Simulation summary

| Formula | Space group | Case | Functional | Remark | Result | observed |
|---|---|---|---|---|---|---|
| Ta2Ag9Ni | I4/mmm | I4/mmm ordering, 56% unlike pairs | r2SCAN | doubtful | N(E) within ~0.4 eV of E_F 0.523 states/eV per atom; configurational energy (P4/mmm ordering taken as zero) -176.2 meV/atom | - |
| BaSrCa2Sb2O | I4mm | - | SevenNet-l3i5 (machine-learned potential) | - | E_f -1.66 eV per atom | - |
| CSi7 | P-4m2 | +3% uniaxial strain along [110] | LDA | - | N(E) within ~0.2 eV of E_F 0.046 states/eV per atom | - |
| SrBi2O6 | P-31m | uniaxially strained by +3% along [11-20] | DD-r²SCANH | - | calculated band gap 3.28 eV | unstrained SrBi2O6 (P-31m): optical gap = 2.0 eV (diffuse reflectance) |
| La4PdAg3 | Pmm2 | -0.75% biaxial strain in the (001) plane | HISS+SOC | - | calculated band gap 0.00 eV | - |
| strontium tin oxide | Imma | -1% equibiaxial strain in (100) | rigid-ion Morse (force field) | - | strain energy E_s 2.611 meV/atom; avg. in-plane stress (+ = tension) -3.164 GPa | - |
| Mg2NiCu3 | R-3m | - | HSE06 | doubtful: it includes the strain energy of another functional's geometry | E_f -0.13 eV per atom | - |
| ordered WSe1.25Te0.75 | Cm | uniaxially strained by +3.6% along [010] | LDA | - | calculated smallest valence-to-conduction band gap at the same k-point 0.950 eV | - |
| RhCo2Ni2Al5 | P4/mmm | - | MACE-MPA-0 (machine-learned potential) | - | lowest ω_opt(Γ) (< 0 if imaginary) 87.03 cm^-1 | - |
| SrOsF6 | R-3m | - | r2SCAN | - | E_f -2.77 eV per atom | - |
| TiNb2Ru4Al | R-3m | - | r2SCAN | - | lattice constant a 4.368 Å; unit-cell parameter c 21.53 Å; density 9.314 g/cm³; average distance from each atom to its closest neighbor 2.669 Å; shortest Al–X distance (X in the first shell) 2.678 Å; longest Al bond length in the first coordination shell 2.691 Å | - |
| C28H16S2 | P21/c | pressurized to 1.5 GPa | HSE06+D3(BJ) | - | calculated band gap 2.39 eV | - |
| Pt5Ni | P4/mmm | spin-paired calculation | vdW-DF2 | doubtful: it includes the strain energy of another functional's geometry | total energy relative to the FM-initialised calculation 42.92 meV per Ni atom | - |
| TiPtSe4 | P-3m1 | - | GFN1-xTB (tight binding) | doubtful: it relaxed to a cell whose proportions differ from the given one's by over 8%; without LO-TO splitting | highest-frequency Γ mode without LO–TO splitting 247 cm^-1 | - |
| MgSc3Se | Cmcm | - | optB86b-vdW | doubtful: the average over energy may be far from the value at the Fermi level itself, and can even change the other way | N(E) within ~0.2 eV of E_F 0.942 states/eV per atom | - |
| MgCdZn4Se6 | P3m1 | - | MS-PBEl | - | calculated band gap 1.32 eV | - |
| barium magnesium tungstate | P4/mmm | P4/mmm ordering, 67% unlike pairs | PET-OMAD-S (machine-learned potential) | - | configurational energy (Fm-3m ordering taken as zero) 98.80 meV/atom | - |
| NbMoCo10 | R-3 | - | BEEF-vdW | - | N(E) within ~0.4 eV of E_F 1.231 states/eV per atom; spin polarisation of the electronic states near the Fermi level -44.25 %; largest local magnetic moment (spin contribution) 1.315 μB | - |
| L12 PtNi3 | Pm-3m | -1% biaxial strain in the (111) plane | PBEsol | - | orbital magnetic moment of the most magnetic element 0.025 μB; strain energy E_s 3.735 meV/atom; avg. in-plane stress (+ = tension) -5.053 GPa | - |
| C10H10Fe | P21/c | pressurized to 2 GPa | HSE06+D3(BJ) | - | lowest ω_opt(Γ) (< 0 if imaginary) 57.79 cm^-1 | - |
| GdZnGa | P63/mmc | - | PBEsol | - | lattice constant a 4.379 Å; unit-cell parameter c 7.170 Å; density 8.155 g/cm³; average distance from each atom to its closest neighbor 2.718 Å | - |
| Ru2Ge | P63/mmc | - | rMS-RPBEl | - | magnetic moment per atom 0.34 μB per atom | - |
| C18H16N2O4 | P-1 | -1% biaxial strain in the (100) plane | PBEsol0 | - | calculated smallest valence-to-conduction band gap at the same k-point 4.318 eV | - |
| AgCu2S2O10 | C2/m | pressurized to 5 GPa | r2SCAN | doubtful: a label or description may not fit the structure that was computed | longest Ag bond length in the first coordination shell 2.185 Å | - |